DFT results

According to PBEsol on HSE06 geometries, the lanthanum-gallium pair (La_{Zr}–Ga_{Zr}) in monoclinic ZrO2 (space group P21/c, monoclinic) (charge -1, spin 1/2, about C1 symmetry, nucleus: Zr with 7 O at 2.02 to 2.34 Å, 2.14 Å from the atom with the most spin) (remark: this charge is never the stable one) has a ⁹¹Zr nuclear quadrupole coupling constant (NQCC) of -28.0 MHz and an integrated spin magnetization in the atom's Voronoi volume of 0.000 electrons.
At the PBEsol on HSE06 geometries level, Ga on Hf's site next to W on Hf's site in HfZrO4 (space group Pc) (polar orthorhombic phase, Hf and Zr in alternate (001) planes, charge -1, spin 1, about C1 symmetry, nucleus: Zr with 7 O at 2.08 to 2.29 Å, 3.38 Å from the atom with the most spin) (remark: not checked against measurements) shows a ⁹¹Zr nuclear quadrupole coupling constant (NQCC) of 26.4 MHz.